Computed values

compound, space group, system, functional, remark, result
PbCe₂At₂, #164, -, r2SCAN+rVV10, -, exfoliation energy (E_exf) 13.2 meV/Å^2; per-atom exfoliation energy 49 meV per atom; exfoliation energy from a more stable stacking 13.6 meV/Å^2
rock salt magnesia, -, complex of a B dopant on a Mg site and a Ga dopant on a Mg site, r²SCAN, -, transition level (0/+2) above Ev 4.25 eV
InMg₂SbN₄, #31, Mg vacancy defect, r2SCAN with HSE06 band edges, further charges may be stable, number of unpaired electrons in the +3 charge state 1; number of unpaired electrons in the +2 charge state 0.00; number of unpaired electrons in the 0 charge state 0.00; number of unpaired electrons in the -2 charge state 0.00
Sn₂Ag₃Ge₃P₆, #217, "(110) facet, top layer 2 Ag, then Ge₂P₃, from the bulk band edges", HSE06, -, conduction band minimum below the vacuum level 4.25 eV
alpha-quartz silicon dioxide, -, complex of a Ga dopant on a Si site and an interstitial H atom, HSE06, shallow levels aren't counted, highest stable charge state 1 e; lowest stable charge state -2 e
SrCa3O4, Pm-3m, Ca vacancy, r2SCAN with HSE06 band edges, -, luminescence band width at 300 K for capture of an electron by the defect with charge -1 0.54 eV
MgS₀.₆₂₂Se₀.₃₇₈, #216, random solid solution, r2SCAN+rVV10, -, mean nearest-neighbor Mg–Se bond distance 2.55 Å; mean nearest-neighbor Mg–S bond distance 2.46 Å
Ba3MgGeN4, Pnna, "(011) surface, ending in half a plane of MgN2 over Ba, from the bulk band edges", HSE06, -, conduction band minimum below the vacuum level 0.57 eV
Ca₄LaO(BO₃)₃ (LaCOB), #8, "Y dopant on a Ca site, crystallographic site 4b, atomic coordinates (0, 0.11, 0)", HSE06, further charges may be stable, transition level (-1/+1) above Ev 5.36 eV; transition level (-1/+1) below Ec 0.70 eV
sillenite-type TiBi₁₂O₂₀, -, "(310) facet, top layer Bi (out of Bi₂O₃), then a half layer of O, 3 O, a half layer of O, O, BiO₃ (out of Bi₂O₃) and Bi₂O, from the bulk band edges", r²SCAN, -, conduction band minimum below the vacuum level 2.45 eV
beta-lithium orthotantalate, #15, Ti dopant on a Ta site, r2SCAN with HSE06 band edges, further charges may be stable, number of unpaired electrons in the +1 charge state 0.00; number of unpaired electrons in the 0 charge state 1; number of unpaired electrons in the -1 charge state 0.00; number of unpaired electrons in the -2 charge state 1
NiB, I41/amd, "(101) surface, ending in Ni over B and Ni", r²SCAN, -, outward relaxation of surface Ni atoms relative to the slab center -0.22 Å